atomic Cl adsorbed on Al/Rh-terminated RhAl(110) precovered with 7.9 P per nm², 1.01 nm² cell by rev-vdW-DF2 (remark: the layer has a lower arrangement that the search missed; the search may have missed a lower arrangement of the layer) → shortest Cl–Al bond length between adsorbate and surface 2.21 Å
TiCpCl3 adsorbed on Al-terminated Al3Ti(110) precovered with 17.1 Al per nm², A = 1.4 nm² by rev-vdW-DF2 → shortest Cl–Al bond length between adsorbate and surface 2.47 Å, longest titanium-carbon bond length in the adsorbate 2.38 Å, d_max(C-C) within the adsorbate 1.42 Å, longest titanium-chlorine bond length in the adsorbate 2.37 Å